Computed values

r²SCAN run on Sc₂NiCu (P4/mmm) finished: mean Sc Bader volume = 11.2 Å³, mean Ni Bader volume = 21.2 Å³, mean Cu Bader volume = 21.5 Å³
r2SCAN+rVV10 run on C₄H₆B₁₂Cs₂I₁₂N₂ (C2/m) finished: mean Cs Bader volume = 40.5 Å³, mean B Bader volume = 7.2 Å³, mean C Bader volume = 10.9 Å³, mean N Bader volume = 23.0 Å³, mean H Bader volume = 7.2 Å³, mean I Bader volume = 47.4 Å³